With r²SCAN+rVV10, we obtain for PH3 adsorbate on bixbyite Y2O3(111) bearing 3.1 bridging F per nm² from fluorination (intact molecule, surface coverage 0.52 nm^-2) a shortest adsorbate–surface P–Y distance of 3.08 Å and a largest change in P-H bond length on adsorption of -0.009 Å.